{"compound": "tin(II) fluoride", "space_group": "No. 9", "method": "DFT-HSE06", "calculated minimum direct band gap [eV]": 4.15, "calculated band gap with SOC [eV]": 3.99, "calculated lowest direct energy gap with spin–orbit effects [eV]": 4.13}
{"compound": "Ba2Cu2CmNbO8", "space_group": "No. 123", "method": "DFT-HSE06", "calculated minimum direct band gap [eV]": 1.98}
{"compound": "strontium zirconium selenide", "space_group": "No. 62", "method": "DFT-HSE06", "calculated minimum direct band gap [eV]": 0.75, "calculated band gap with SOC [eV]": 0.71}
{"compound": "Er2BaTe4", "space_group": "No. 62", "method": "DFT-HSE06", "remark": "4f levels left out", "calculated minimum direct band gap [eV]": 1.34, "calculated band gap with SOC [eV]": 1.11, "calculated lowest direct energy gap with spin–orbit effects [eV]": 1.11}
{"compound": "TaTiAlO6", "space_group": "No. 102", "method": "DFT-HSE06", "calculated minimum direct band gap [eV]": 3.67, "calculated band gap with SOC [eV]": 3.67, "calculated lowest direct energy gap with spin–orbit effects [eV]": 3.67}
{"compound": "BaSi6ON8", "space_group": "Imm2", "method": "DFT-HSE06", "calculated minimum direct band gap [eV]": 5.72, "calculated band gap with SOC [eV]": 5.62}
{"compound": "RuRb6F12", "space_group": "No. 148", "method": "DFT-r2SCAN", "calculated minimum direct band gap [eV]": 0.07}
{"compound": "C20H15N3O2", "space_group": "P-1", "method": "DFT-HSE06", "calculated minimum direct band gap [eV]": 3.27, "calculated band gap with SOC [eV]": 3.26}
{"compound": "Ni3Mg2O8", "space_group": "No. 186", "method": "r2SCAN+U", "calculated minimum direct band gap [eV]": 0.97}
{"compound": "C14H10Ag2N2O9", "space_group": "No. 15", "method": "DFT-HSE06", "calculated minimum direct band gap [eV]": 3.36, "calculated band gap with SOC [eV]": 3.28}
{"compound": "CaLuGaO4", "space_group": "Pnma", "method": "DFT-HSE06", "calculated minimum direct band gap [eV]": 5.17, "calculated band gap with SOC [eV]": 5.15, "calculated lowest direct energy gap with spin–orbit effects [eV]": 5.15}
{"compound": "InKP2S7", "space_group": "No. 5", "method": "GW (G₀W₀@r2SCAN)", "calculated minimum direct band gap [eV]": 3.84, "QP weight at the VBM": 0.76, "quasi-particle pole strength at the conduction band bottom": 0.79, "calculated band gap with SOC [eV]": 3.82, "calculated lowest direct energy gap with spin–orbit effects [eV]": 3.84}
{"compound": "Ag2EuBaSe2F2", "space_group": "No. 99", "method": "DFT-HSE06", "calculated minimum direct band gap [eV]": 1.46}
{"compound": "CaTiP2O8", "space_group": "No. 164", "method": "DFT-r2SCAN", "calculated minimum direct band gap [eV]": 2.70}
{"compound": "AlYGeO5", "space_group": "No. 15", "method": "DFT-HSE06", "calculated minimum direct band gap [eV]": 5.32, "calculated band gap with SOC [eV]": 5.29}
{"compound": "IrLaF7", "space_group": "No. 14", "method": "DFT-HSE06", "calculated minimum direct band gap [eV]": 2.24}
{"compound": "VMgF6", "space_group": "No. 2", "method": "DFT-HSE06", "calculated minimum direct band gap [eV]": 3.34}
{"compound": "Co2NiAsO6", "space_group": "No. 146", "method": "r2SCAN+U", "calculated minimum direct band gap [eV]": 2.85}
{"compound": "C22H30N2O12", "space_group": "P-1", "method": "DFT-HSE06", "calculated minimum direct band gap [eV]": 3.86, "calculated band gap with SOC [eV]": 3.86}
{"compound": "HfBa2S4", "space_group": "No. 11", "method": "DFT-HSE06", "calculated minimum direct band gap [eV]": 3.44, "calculated band gap with SOC [eV]": 3.44, "calculated lowest direct energy gap with spin–orbit effects [eV]": 3.44}
{"compound": "ScAcCs2Te4", "space_group": "No. 10", "method": "DFT-HSE06", "calculated minimum direct band gap [eV]": 1.91, "calculated band gap with SOC [eV]": 1.61, "calculated lowest direct energy gap with spin–orbit effects [eV]": 1.61}
{"compound": "NpCrOSe2", "space_group": "No. 12", "method": "DFT-HSE06", "calculated minimum direct band gap [eV]": 0.59}
{"compound": "TiAlCuS4", "space_group": "No. 74", "method": "DFT-HSE06", "calculated minimum direct band gap [eV]": 0.33, "calculated band gap with SOC [eV]": 0.32, "calculated lowest direct energy gap with spin–orbit effects [eV]": 0.32}
{"compound": "RhAgF4", "space_group": "No. 14", "method": "GW (G₀W₀@r2SCAN)", "calculated minimum direct band gap [eV]": 2.68, "QP weight at the VBM": 0.70, "quasi-particle pole strength at the conduction band bottom": 0.69, "calculated band gap with SOC [eV]": 2.63, "calculated lowest direct energy gap with spin–orbit effects [eV]": 2.67}